According to r2SCAN+rVV10, Si/Ce co-doped tetragonal HfO2 (P42/nmc) with 6.25% Si and 6.25% Ce on the cation sites (unstressed, disorder represented by a single Hf28Si2Ce2O64 quasirandom cell) (remark: the tetragonal cell is distorted, and is tetragonal only on average) has a mean Bader charge on Si atoms of 3.31 e.